DFT results

## KInSe (space group Cmcm), (110) surface, 11.8 Å film
r2SCAN+D3(BJ) results
EA: 3.70 eV

## BeZn2Se2Te (space group P3m1), (11-20) surface, 9.9 Å film
SCAN+rVV10 results
EA: 3.53 eV

## CaMgP₂Se₆, neutral Mg on the Se site (Mg_Se) in a sheet, 30-atom cell
HSE06 results
remark: doubtful
EA: 4.25 eV

## AgNiO₂ (space group C2/c), (001) surface, 7.4 Å film
HSE12 results
remark: doubtful: this k-mesh is coarse for a metal
EA: 4.79 eV

## CsC2N5 (space group C2/c), (001) surface, 12.0 Å film
LDA results
EA: 2.41 eV

## CoTeI (space group C2/m), isolated sheet, 2 layers
r2SCAN+rVV10 results
EA: 4.32 eV

## Mo₂SSe₂Te, isolated sheet
TASK results
remark: doubtful
EA: 3.36 eV

## RbBrF₆ (space group R-3m), (11-20) surface, 11.7 Å film
PBEsol results
EA: 4.69 eV

## Sr2AsCl (space group R-3m), (11-20) surface, 4.5 Å film
HSE06 results
EA: 2.16 eV

## Rb2AgNbS4, (010) film, about 14 Å thick, with Se for the outermost S
r²SCAN results
EA: 3.36 eV

## K₂CaSn₂S₄ (space group C2/m), (010) surface, 4.0 Å film
N12-SX results
EA: 2.64 eV

## In₃GaSe₄, isolated sheet
r²SCAN results
remark: doubtful
EA: 4.33 eV